compound; symmetry; case; theory; result
MnFe2Co6Si3; I4/mmm; -; DFT-PBE; "unit-cell parameter a 3.980 Å; c-axis lattice parameter 16.91 Å"
Si2GeO6; C2; B substituting for Si, 1 in 8; DFT-PBE; "unit-cell parameter a 8.757 Å; unit-cell parameter b 4.921 Å; c-axis lattice parameter 5.504 Å; avg. dopant–NN distance (4 neighbors) 1.476 Å; relative change in volume per atom -3.320 %"